Calculations on the gas-phase abstraction Ni(tmeda)Cl2 + Cl → Ni(CH3N(CH3)CH2CHN(CH3)CH3)Cl2 + HCl (tmeda: tetramethylethylenediamine) with ωB97X-D3(BJ) (remark: spin-contaminated) yield a ΔS of reaction at 1 bar and 298 K of 39.8 J/(mol K) and a ΔZPE of reaction of -18.6 kJ/mol.
Calculations on In on Si's site next to S on Si's site in diamond cubic Si [Fd-3m] (net spin 0 μB at charge +1 and 1 μB at charge 0) with DFT-r2SCAN (remark: from an extrapolated curve; such barriers missed their lab check, and real ones can be far lower) yield a classical thermal barrier for electron capture from the 1D configuration-coordinate model, starting charge state +1 of 0.11 eV.
With DFT-r2SCAN, we obtain for a Ga atom (bonded to 5 O; 3.91 Å from the defect) (the lower in shift of 2 such) at an O vacancy holding one H (charge +1; as H on metal; the missing O was bonded to 3 Ga; nearest metals Ga at 1.7 Å, Ga at 1.9 Å, Ga at 2.8 Å, Ga at 2.9 Å and Ga at 3.2 Å) in glassy Ga2O3 (remark: not checked against measurements; a learned potential made the glass; without the cell's charged background, about 0.2 eV higher per unit of positive charge; with the core hole its sign may differ) a Ga 1s binding energy shift in the initial-state approximation, relative to the Ga mean in the pristine film of -0.08 eV and a ΔE_B(Ga 1s, initial state) with respect to the same site in the defect-free cell of 0.01 eV.
With r²SCAN on HSE06 geometries, we obtain for Os on Zr's site in monoclinic ZrO2 [P21/c] (charge -3, spin 1/2, about C1 symmetry, nucleus: O with 1 Os at 1.97 Å and 2 Zr at 2.00 to 2.12 Å, 1.97 Å from the atom with the most spin) (remark: this charge is never the stable one) a ¹⁷O quadrupole coupling constant of -2.20 MHz and a N↑ − N↓ in the atom's Voronoi cell of 0.076 electrons.